Computed values

## amorphous In-Ga-Zn oxide (In:Ga:Zn = 3:1:1), In atom (bonded to 6 O; 3.38 Å from the defect) at interstitial H (charge -1; as H on metal; nearest metals Ga at 1.7 Å, In at 1.8 Å, Zn at 2.7 Å, In at 3.2 Å and In at 3.3 Å)
LAK on r2SCAN geometries results
remark: such values missed their lab check, which had only other elements; a learned potential made the glass; usually not the lowest form at this charge
¹¹⁵In quadrupole coupling C_Q (eQV_zz/h): 167 MHz

## InGaZnO₄ (amorphous, 6.9 surface OH per nm²), surface O atom (bonded to H and Ga, and to In of the adsorbate; donating an H bond to O; 1.7 Å below the adsorbate-free surface's top heavy atom) beside the adsorbed product of the step O-In(NMe2)2* + H2O → O-In(NMe2)(OH)* + HNMe2 (earlier: In(NMe2)3 monomer binds at O-H and loses NMe2 as HNMe2), adsorbate coverage of 0.86 per nm²
PBEsol ΔSCF on r2SCAN+rVV10 geometries results
remark: its lab check passed, but had no case like this; one small patch, and a learned potential made the glass; the surface is metastable, as it has a lower form; the product may have lower forms
O 1s XPS binding energy referred to the vacuum level of the surface before adsorption and calibrated to a single measured peak: 535.75 eV
EB(O 1s) − EB(substrate O 1s): 1.11 eV

## initially bare β-Si3N4(10-10), after adsorbing 6.0 Cl per nm², reaction HCl(g) → Cl(surface) + 1/2 H2(g), 1.32 nm² cell
rev-vdW-DF2//r2SCAN+rVV10 results
remark: not checked against measurements; a rebuilt layer, which a real surface needn't reach
mean reaction energy between zero coverage and this coverage: -1.27 eV

## SiO₂ (amorphous, 4.1 surface OH per nm²), C atom (in a molecule with no bond to the surface; bonded to 3 H and C) of intact adsorbed EtOH, adsorbate coverage of 0.69 per nm²
r2SCAN ΔSCF on r2SCAN+rVV10 geometries results
remark: not checked against measurements; one small patch, and a learned potential made the glass; the surface is metastable, as it has a lower form
core-level C 1s binding-energy shift (relative to C bonded to 3 H and C in gaseous EtOH): -0.46 eV
initial-state part of the C 1s shift (relative to C bonded to 3 H and C in gaseous EtOH): 0.42 eV
final-state (screening) part of the C 1s shift (relative to C bonded to 3 H and C in gaseous EtOH): -0.88 eV

## anatase cell of 16 TiO₂ units with gallium replacing 1 of the titanium atoms and 1 Li in the interstices, lowest-energy arrangement identified, zero stress, space group C2, ideal anatase setting with a ≤ b, monodomain, clamped (constant-strain) response at 0 K
r2SCAN+rVV10 with PBEsol's Born charges and ε∞ results
remark: this method missed its lab check
mean zero-frequency dielectric permittivity ε(0): 48.6
static dielectric constant along a: 58.8
zero-frequency dielectric constant for E ∥ b: 58.8
static dielectric constant along c: 28.0

## the aqueous cleavage of the Si-N bond of Si(NH2)2(OH)-NH2 (a cluster model of silicon nitride) by F⁻, 3 further explicit waters, etchant at 1 mol/L, associative path
LC-ωPBE-D3(BJ)/SMD//B3LYP-D4 results
remark: this method missed its lab check; the change with temperature is unreliable; ωB97M-V's Si-N barriers are far below those from measured etch rates
log10 of the Eyring rate constant per bond (s⁻¹) at 80 °C and 1 M etchant: 1.5

## gaseous GaMe(OH)⁻, singlet, anion of: hydroxo(methyl)gallium
ωB97X-D3(BJ) results
Hirshfeld atomic charge of Ga: -0.20 e
Hirshfeld charge of the methyl ligand: -0.39 e
Hirshfeld (stockholder) charge of coordinated OH: -0.42 e

## formation of [RuF₄(H₂O)₂] and H₂O from [RuF₃(OH)(H₂O)₂] and HF in aqueous solution
PBE0-D3(BJ)/SMD//B3LYP-D4 with 12 explicit outer waters results
remark: not checked against measurements, and ωB97M-V/SMD's mean absolute error on binding constants is 1.8 log units
log Keq at 25 °C: -1.5